Simulation summary

VNbP$_{2}$ (space group Pmc2$_{1}$)
functional: N12
heat of formation: -1.01 eV/atom